DFT results

CsKPdCl4 (Pmmm) / BEEF-vdW / CBM effective mass 1.25 m0
LiNa2BiCl6 (R3) / DFT (r2SCAN) (remark: doubtful) / hole conductivity effective mass (directional harmonic mean) 3.396 m0
Al3Ga2PAs4 (Imm2), at 0.5 GPa / hybrid DFT (HSE06) / average volume per atom 22.3 Å³ per atom
ordered Ba0.5Ca0.5O (P4/mmm) / HSE12 (remark: without LO-TO splitting) / highest phonon wavenumber at q = 0 (without LO–TO splitting) 362 cm-1
Y2C electride, under biaxial strain of -1.6% in the (0001) plane / DFT (PBEsol) / electronic density of states near the Fermi level (within about 0.2 eV) 0.897 states/eV per atom / average band velocity magnitude at EF 2.475 10⁵ m/s / energy difference ΔE with respect to the unstrained lattice 6.653 meV/atom / mean biaxial stress (tension positive) -3.103 GPa
MgZnO2 (R3m), +2% biaxial strain in the (0001) plane, other dimensions held / WC / CBM effective mass 0.23 m0
Mo2Al (I4/mmm) / DFT (PBEsol) / C13 147.3 GPa / C33 285.2 GPa / C44 83.83 GPa / orientationally averaged unscreened plasma frequency 4.786 eV / intraband plasma energy for polarisation parallel to the basal plane 4.582 eV / c-axis Drude plasma frequency 5.169 eV
ordered Hg0.8Zn0.2Se0.4Te0.6 (Imm2) / DFT (PBEsol) / average volume per atom 30.7 Å³ per atom
CuGaSn (F-43m) / DFT (PBEsol) / formation energy from the elements -0.05 eV/atom
Na2Li2PtO4 (C2/m) / mBEEF (remark: doubtful: the cell isn't fully relaxed) / average volume per atom 11.0 Å³ per atom
GaAl2P3 (P31m) / DFT (PBEsol) / formation energy from the elements -0.52 eV/atom
BeAg2TiS4 (I-42m), uniaxial strain ∥ [100]: -3% / hybrid DFT (HSE06) / lattice parameter c 11.88 Å / density 4.121 g/cm³ / average nearest-neighbor distance 2.256 Å / min. Ti–1NN distance 2.278 Å / maximum distance from Ti to its first-shell neighbors 2.278 Å / ⟨ε⊥⟩ 1.217 %
ordered BaPdTe0.75Se0.25 (Imm2), under biaxial strain of +3% in the (010) plane / hybrid DFT (HSE06) / average volume per atom 29.5 Å³ per atom
AlB2P2As (I-4m2), +2% biaxial strain in the (001) plane / PBEsol on HSE06 bands+SOC (remark: doubtful) / isotropic average of the electron mobility at T = 300 K 424.9 cm²/(V s) / average electron mobility μe parallel to the strain plane at 300 K 626.3 cm²/(V s)
YNi2SiP (I4mm) / PBEsol+DMFT / max. long-lived d moment (PM state) 0.035 μB / largest instantaneous d-electron local moment 0.972 μB / quasiparticle mass enhancement 1.151
In3Ga2Al2P7 (R3m) / PBE0 / calculated bandgap 2.44 eV